Formula & Space group & Case & Method & Result \\
\hline
SnCs$_{2}$Te$_{3}$ & #12 & - & HSE06 & calculated energy gap 1.68 eV \\
RaAg2SiS4 & Ama2 & - & HSE06 & ΔH$_{f}$ -0.99 eV per atom \\
(101)-oriented Ni$_{4}$ScSi surface & #66 & no spin & r²SCAN & γ$_{surf}$ 2.03 J m⁻² \\
Pd$_{2}$La$_{4}$I$_{3}$ & #164 & - & r²SCAN+rVV10 & ΔH$_{f}$ -1.18 eV per atom \\
Bi8GdGe7SbTe19 & #8 & (010) surface & r²SCAN+rVV10 & γ$_{surf}$ 0.50 J m⁻² \\
SnSiO3 & P2/c & - & r²SCAN & mean atomic volume 14.9 Å³ per atom \\
(0001)-oriented Hf$_{5}$Ge$_{3}$ surface & #193 & - & r²SCAN & WF 3.45 eV \\
GdAsO$_{4}$ & #14 & - & r²SCAN & ΔH$_{f}$ -2.54 eV per atom \\